Calculated properties

Compound  Symmetry  Theory  Result
potassium tetrabromoindate (KInBr4)  Pnna  HSE06+D3  calculated least direct gap 4.15 eV; density 3.86 g/cm³; energy above competing phases -13 meV/atom
ZnIn2SnP4  I-42m  HSE06  calculated least direct gap 1.52 eV; calculated band gap with spin-orbit coupling 1.49 eV